When a loss peak (mostly the antisymmetric Si-O stretch of O bonded to two Si) in the infrared difference spectrum (after less before, reacting groups only, field normal to the surface, 20 cm-1 line width) of the step O-SiMe3* + SiH2(NEt2)2 → O-SiH2(NEt2)* + SiMe3(NEt2) (earlier: SiMe3(NMe2) binds at O-H and loses NMe2 as HNMe2) on α-cristobalite SiO2(101) surface with 4.9 single silanol groups per nm² (1.6 nm² cell) is calculated with r²SCAN+rVV10 (remark: not checked against measurements; the product may have lower forms), the loss of infrared intensity per cell, expressed as that of a single line of equal height is 310 km/mol.